Simulation summary

| Crystal | Space group | Functional | Crystallographic density D_x [g/cm3] | Decomposition energy (negative if stable) [meV/atom] | Cohesion energy [eV per atom] |
|---|---|---|---|---|---|
| ZrVO7P | Pca21 | r2SCAN | 2.89 | -5 | 6.24 |
| columbite-type V2MgO6 | - | r2SCAN+rVV10 | 4.11 | -13 | 5.90 |